DFT results

We ran r²SCAN+rVV10 on the etch step *GaF + F2(g) → *GaF-F + F (on 1 As), where F is shared with Ga (F2 splitting its F-F bond; once the site has reacted with 1 F2) on bare GaAs(110) (1.35 nm² cell) (remark: the molecule first splits at other atoms; the saddle covers only a later part of the step) and found that its Ga-F distance at the transition state (a bond that the reaction forms) is 2.40 Å and its TS bond distance of the F–F bond cleaved in the reaction is 2.75 Å.